Calculated properties

## C$_2$H$_6$ on θ = 0.25 ML O (hcp hollows, 2×2) on Ru(0001), coverage 0.99 per nm², intact
rev-vdW-DF2 results
d$_{min}$(H_ads-Ru_surf): 2.04 angstrom